Computed values

## hexagonal NiAgS2(11-20) surface in P63/mmc, slab thickness = 8.3 Å
PBEsol results
WF: 5.13 eV

## orthorhombic Ni2La3Ge2(100) surface in Immm, slab thickness = 10.6 Å
HSE06 results
WF: 3.10 eV